Calculated properties

| formula | system | functional | remark | middle-anion height above the mean metal plane at s = 0.35 Å [angstrom] | middle-anion height above the mean metal plane at s = 0.67 Å [angstrom] | middle-anion height above the mean metal plane at s = 0.99 Å [angstrom] | middle-anion height above the mean metal plane at s = 1.31 Å [angstrom] | middle-anion height above the mean metal plane at s = 1.72 Å [angstrom] | middle-anion height above the mean metal plane at s = 2.07 Å [angstrom] |
|---|---|---|---|---|---|---|---|---|---|
| single-layer α-In2Se3-structured Ga2S2Se with atomic planes S/Ga/S/Ga/Se from the bottom up | polar form with its fourfold metal at the bottom, uniform polarization reversal at fixed lattice, starting from fourfold metal below and sixfold above, s = path length over all atoms | r2SCAN+rVV10 | not checked against measurements | 0.33 | 0.30 | 0.24 | 0.18 | 0.09 | 0.01 |